Calculated properties

Si: silicon with 2 N, 1 Si and 1 H added, in charge state +1, structure 88e163; PBEsol; energy relative to the initial configuration -1.29 eV
HfO2: polar orthorhombic HfO2 with 1 N, 1 Zr and 3 H added, and 1 Hf and 1 O removed, in charge state +2, structure dd5d5b; PBEsol; energy relative to the initial configuration -0.03 eV